First-principles data

the product complex of the gas-phase protolysis Ta(N(CH3)2)5 + HI → Ta(N(CH3)2)4I + HN(CH3)2, singlet
functional: PBE0-D3(BJ)//ωB97X-D3(BJ)
remark: not checked against measurements
relative enthalpy at 298 K (vs. separated reactants): -144.9 kJ/mol

gas-phase adduct of WOCl$_4$ with CH$_3$SH preceding protonolysis to WO(CH$_3$S)Cl$_3$ and HCl, S = 0
functional: ωB97M-V//ωB97X-D3(BJ)
remark: not checked against measurements
relative enthalpy at 298 K (vs. separated reactants): -57.4 kJ/mol

reactant complex of the gas-phase abstraction Ir(acac)(cod) + CH3 → Ir(cyclo[CH2CH2CHCHCH2CHCHCH])(acac) + CH4, doublet; acac: acetylacetonate, cod: 1,5-cyclooctadiene
functional: ωB97M-V//ωB97X-D3(BJ)
remark: not checked against measurements
relative enthalpy at 298 K (vs. separated reactants): -75.9 kJ/mol

product complex of the gas-phase protolysis Ru(CH2CHCH2)2(cod) + HCl → Ru(CH2CHCH2)(cod)Cl + CH3CHCH2, singlet; cod: 1,5-cyclooctadiene
functional: PW6B95-D3(BJ)//ωB97X-D3(BJ)
remark: not checked against measurements
relative enthalpy at 298 K (vs. separated reactants): -74.6 kJ/mol

the reactant complex of the gas-phase ligand exchange SnHCl3 + BH3 → SnH2Cl2 + BH2Cl, singlet
functional: r2SCAN-D4//ωB97X-D3(BJ)
remark: not checked against measurements
relative enthalpy at 298 K (vs. separated reactants): -63.3 kJ/mol

initial complex of BH$_2$Br with AlH$_3$ on the gas-phase ligand-exchange pathway to BH$_3$ + AlH$_2$Br, S = 0
functional: ωB97M-V//ωB97X-D3(BJ)
remark: not checked against measurements
relative enthalpy at 298 K (vs. separated reactants): -123.7 kJ/mol

initial complex of Al(C$_2$H$_5$)F$_2$ with Zn(C$_2$H$_5$)$_2$ on the gas-phase ligand-exchange pathway to Al(C$_2$H$_5$)$_2$F + Zn(C$_2$H$_5$)F, S = 0
functional: ωB97M-V//ωB97X-D3(BJ)
remark: not checked against measurements
relative enthalpy at 298 K (vs. separated reactants): -70.6 kJ/mol

gas-phase adduct of NiCl$_2$ with H$_2$O$_2$ preceding protonolysis to Ni(OOH)Cl and HCl, S = 1
functional: r2SCAN-D4//ωB97X-D3(BJ)
remark: not checked against measurements
relative enthalpy at 298 K (vs. separated reactants): -80.0 kJ/mol

product complex (PC) for the ligand exchange Rh(CH$_2$CHCH$_2$)(CO)$_2$(g) + SiCl(CH$_3$)$_3$(g) → RhCl(CO)$_2$(g) + Si(CH$_2$CHCH$_2$)(CH$_3$)$_3$(g), S = 0
functional: PBE0-D3(BJ)//ωB97X-D3(BJ)
remark: not checked against measurements
relative enthalpy at 298 K (vs. separated reactants): 12.7 kJ/mol

initial complex of SiH$_2$(CH$_3$)$_2$ with BH$_3$ on the gas-phase ligand-exchange pathway to SiH$_3$CH$_3$ + BH$_2$CH$_3$, S = 0
functional: r2SCAN-D4//ωB97X-D3(BJ)
remark: not checked against measurements
relative enthalpy at 298 K (vs. separated reactants): -75.9 kJ/mol

encounter complex in the gas-phase silyl-transfer reaction between RuF5 and SiHCl3 yielding Ru(SiCl3)F4 and HF, spin quartet
functional: ωB97M-V//ωB97X-D3(BJ)
remark: not checked against measurements
relative enthalpy at 298 K (vs. separated reactants): -75.8 kJ/mol

gas-phase encounter complex of WCl$_5$ and Si(OSiH$_3$)$_3$ leading to WCl$_4$ and SiCl(OSiH$_3$)$_3$, triplet; second reactant: a molecular model of an E′ centre, which is a threefold Si with an unpaired electron; surface modeled: silica
functional: r2SCAN-D4//ωB97X-D3(BJ)
remark: not checked against measurements; strong spin-orbit coupling is left out
relative enthalpy at 298 K (vs. separated reactants): -45.6 kJ/mol

reactant complex of the gas-phase abstraction Ni(EtCp)2 + OH → Ni(cyclo[C(CH2CH2)CHCHCHCH])(EtCp) + H2O, multiplicity = 2
functional: PW6B95-D3(BJ)//ωB97X-D3(BJ)
remark: not checked against measurements
relative enthalpy at 298 K (vs. separated reactants): -102.9 kJ/mol

reactant complex of the gas-phase oxidative addition NbCp(CO)3 + HI → NbHCpI(CO)3, S = 0
functional: ωB97M-V//ωB97X-D3(BJ)
remark: not checked against measurements
relative enthalpy at 298 K (vs. separated reactants): -70.8 kJ/mol

product complex of the gas-phase abstraction Si(CH3)3(N(CH3)2) + F → Si(CH3)3(N(CH2)(CH3)) + HF, multiplicity = 2
functional: r2SCAN-D4//ωB97X-D3(BJ)
remark: not checked against measurements
relative enthalpy at 298 K (vs. separated reactants): -237.3 kJ/mol

the product complex of the gas-phase protolysis Ti(N(CH3)2)4 + (CH3)3CNH2 → Ti((CH3)3CNH)(N(CH3)2)3 + HN(CH3)2, singlet
functional: r2SCAN-D4//ωB97X-D3(BJ)
remark: not checked against measurements
relative enthalpy at 298 K (vs. separated reactants): -23.5 kJ/mol

intermediate of the gas-phase ligand exchange Si(CH3)3(N(CH3)2) + SiCl(CH3)3 → SiCl(CH3)2(N(CH3)2) + Si(CH3)4, singlet, whose only reacting bonds are the old Si-C and the new Si-C
functional: PW6B95-D3(BJ)//ωB97X-D3(BJ)
remark: not checked against measurements
relative enthalpy at 298 K (vs. separated reactants): 182.4 kJ/mol

the product complex of the gas-phase protolysis PtF6 + N2H4 → Pt(NH2NH)F5 + HF, triplet
functional: ωB97M-V//ωB97X-D3(BJ)
remark: not checked against measurements; strong spin-orbit coupling is left out
relative enthalpy at 298 K (vs. separated reactants): -391.3 kJ/mol

intermediate in the gas-phase exchange of ligands between TaH$_2$F$_3$ and BH$_3$ to give TaH$_3$F$_2$ and BH$_2$F, spin singlet, original and newly formed bonds coexisting
functional: r2SCAN-D4//ωB97X-D3(BJ)
remark: not checked against measurements
relative enthalpy at 298 K (vs. separated reactants): -85.7 kJ/mol

encounter complex in the gas-phase protolytic reaction of PtCl2(CO)2 with CH3SH yielding Pt(CH3S)Cl(CO)2 and HCl, 2S+1 = 1
functional: ωB97M-V//ωB97X-D3(BJ)
remark: not checked against measurements
relative enthalpy at 298 K (vs. separated reactants): -22.4 kJ/mol

intermediate in the gas-phase ligand metathesis RuCl2(CO)3 + Al(CH3)3 → Ru(CH3)Cl(CO)3 + Al(CH3)2Cl, singlet state, after bond formation but before bond cleavage
functional: PBE0-D3(BJ)//ωB97X-D3(BJ)
remark: not checked against measurements
relative enthalpy at 298 K (vs. separated reactants): -161.1 kJ/mol

post-reactive complex in the gas-phase abstraction reaction of In(CH$_3$)$_3$ with NH$_2$ to give In(CH$_2$)(CH$_3$)$_2$ and NH$_3$, multiplicity = 2
functional: ωB97M-V//ωB97X-D3(BJ)
remark: not checked against measurements
relative enthalpy at 298 K (vs. separated reactants): -87.8 kJ/mol

reactant complex of the gas-phase silylation Ir(acac)(CO)2 + Si2Cl6 → Ir(SiCl3)(CO)2 + SiCl3OC(CH3)(CHC(CH3)(O)), singlet; acac: acetylacetonate
functional: PW6B95-D3(BJ)//ωB97X-D3(BJ)
remark: not checked against measurements
relative enthalpy at 298 K (vs. separated reactants): -30.8 kJ/mol

product complex of the gas-phase abstraction MoHCp(CO)3 + O → MoCp(CO)3 + OH, S = 1
functional: r2SCAN-D4//ωB97X-D3(BJ)
remark: not checked against measurements
relative enthalpy at 298 K (vs. separated reactants): -284.1 kJ/mol

reactant complex of the gas-phase oxidative addition Cu(acac) + NH3 → CuH(acac)(NH2), singlet; acac: acetylacetonate
functional: ωB97M-V//ωB97X-D3(BJ)
remark: not checked against measurements
relative enthalpy at 298 K (vs. separated reactants): -107.7 kJ/mol

initial complex of TaHI$_4$ with AlH$_3$ on the gas-phase ligand-exchange pathway to TaH$_2$I$_3$ + AlH$_2$I, S = 0
functional: PBE0-D3(BJ)//ωB97X-D3(BJ)
remark: not checked against measurements
relative enthalpy at 298 K (vs. separated reactants): -133.0 kJ/mol

the product complex of the gas-phase abstraction Ti(N(CH3)2)2Cl2 + NH2 → Ti(CH3NCH2)(N(CH3)2)Cl2 + NH3, doublet
functional: PW6B95-D3(BJ)//ωB97X-D3(BJ)
remark: not checked against measurements
relative enthalpy at 298 K (vs. separated reactants): -169.4 kJ/mol

initial complex of CoCl$_2$ with SiH$_2$I$_2$ on the gas-phase ligand-exchange pathway to CoClI + SiH$_2$ClI, S = 3/2
functional: ωB97M-V//ωB97X-D3(BJ)
remark: not checked against measurements
relative enthalpy at 298 K (vs. separated reactants): -48.3 kJ/mol

the reactant complex of the gas-phase ligand exchange Rh(EtCp)(cod) + AlH3 → RhH(cod) + AlH2(EtCp), singlet; cod: 1,5-cyclooctadiene
functional: PW6B95-D3(BJ)//ωB97X-D3(BJ)
remark: not checked against measurements
relative enthalpy at 298 K (vs. separated reactants): -62.1 kJ/mol

reactant complex of the gas-phase protolysis Cu(P(CH3)3)Cp + HCOOH → Cu(P(CH3)3)(HCOO) + CpH, S = 0
functional: PBE0-D3(BJ)//ωB97X-D3(BJ)
remark: not checked against measurements
relative enthalpy at 298 K (vs. separated reactants): -34.9 kJ/mol

intermediate of the gas-phase oxidative addition MoHCp(CO)2 + H2 → MoH3Cp(CO)2, spin singlet, original and newly formed bonds coexisting
functional: ωB97M-V//ωB97X-D3(BJ)
remark: not checked against measurements
relative enthalpy at 298 K (vs. separated reactants): -101.2 kJ/mol

intermediate in the gas-phase exchange of ligands between PtH(CH$_3$)(CO)$_2$ and SiH$_4$ to give PtH$_2$(CO)$_2$ and SiH$_3$CH$_3$, singlet state, reacting bonds present: old Pt–C and new Pt–H only
functional: PBE0-D3(BJ)//ωB97X-D3(BJ)
remark: not checked against measurements
relative enthalpy at 298 K (vs. separated reactants): 2.2 kJ/mol